Calculated properties

According to r2SCAN+rVV10, R-3 ZnTiO3(0001) on Fm-3m Li2O(111) has a W_sep of 1.30 J/m², a shortest interatomic distance across the interface of 1.92 Å and an interfacial dipole of 1.50 eV.

According to r2SCAN+rVV10, ML PbI2/VS2 has a W_ad (unrelaxed) of 0.211 J/m², a vertical distance between the monolayer and the surface of 3.489 Å, a contact work function of 5.640 eV and a sheet-induced vacuum level shift of -0.185 eV.

According to r2SCAN, a-Al2O3 with a largely disordered Tl overlayer, with 4.5 interfacial O atoms per nm² (remark: a learned potential made the glass; this method failed its lab check) has a metal gate effective work function of 4.689 eV.

At the r2SCAN+rVV10 with HSE06 band edges level, a half-Heusler ZrCoBi(110)/trigonal Te(10-10) stack shows a valence-band offset (ZrCoBi minus Te) of -0.36 eV and a conduction-band offset (ZrCoBi minus Te) of 0.52 eV.

At the r2SCAN with HSE06 band edges level, CoSi on Si(111), with segregated B (remark: this method failed its lab check) shows an n-type Schottky barrier of 0.80 eV and a p-type Schottky barrier of 0.32 eV.

According to r2SCAN+rVV10 with dielectric-dependent hybrid r2SCAN band edges, a tetragonal ZnSnAs2(100)/tetragonal ZnGeAs2(100) stack, coincidence cell 3 (remark: not checked against measurements) has a valence-band offset (ZnSnAs2 minus ZnGeAs2) of 0.00 eV and a conduction-band offset (ZnSnAs2 minus ZnGeAs2) of -0.35 eV.

At the r2SCAN+rVV10 with HSE06 band edges level, cubic VH2(111) deposited on monoclinic Y2MoO6(110) (remark: this method failed a lab check: a barrier's change between two metals on one substrate) shows an n-type Schottky barrier of 0.35 eV and a p-type Schottky barrier of 2.98 eV.

At the r2SCAN+rVV10 level, orthorhombic GeS(100) with a tetragonal AgGaSe2(110) overlayer shows a W_sep of 0.29 J/m², a shortest interatomic distance across the interface of 2.68 Å and an interfacial dipole of 0.38 eV.

According to r2SCAN+rVV10, P41212 TeO2(100) on R-3m RbDyS2(11-20) has a W_sep of 0.84 J/m², a shortest interatomic distance across the interface of 2.14 Å and an interfacial dipole of 0.43 eV.

According to r2SCAN with HSE06 band edges, Y3Si5 on ZnSe(110) (remark: this method failed a lab check: a barrier's change between two contacts on one III–V crystal; this method failed a lab check: a barrier's change between two nitrides or other such compounds on Si or Ge) has an n-type Schottky barrier of 0.81 eV and a p-type Schottky barrier of 1.48 eV.

At the r2SCAN+rVV10 level, tetragonal InGaSb2(100) [zincblende (110)] with a hexagonal Zr(10-11) overlayer (remark: this method failed a lab check: work of separation) shows a W_sep of 2.23 J/m².

According to r2SCAN+rVV10, 4H SiC(0001)A with a tetragonal CuMnAs(110) overlayer (remark: this method failed a lab check: work of separation) has a W_sep of 2.66 J/m².